First-principles data

[PBEsol on r²SCAN+rVV10 geometries] rs-MgO (16-f.u. supercell, 8 Mg replaced with Zn), one SQS supercell relaxed to zero stress, P1 symmetry, pseudocubic a ≤ b ≤ c (remark: not checked against measurements): average Born effective charge of Zn along the a axis = 2.28 e, bb component of the Born effective charge tensor averaged over Zn sites = 2.28 e, mean cc component of the Born effective charge tensor of Zn = 2.28 e, average Born effective charge of Mg along the a axis = 2.06 e, bb component of the Born effective charge tensor averaged over Mg sites = 2.06 e, mean cc component of the Born effective charge tensor of Mg = 2.06 e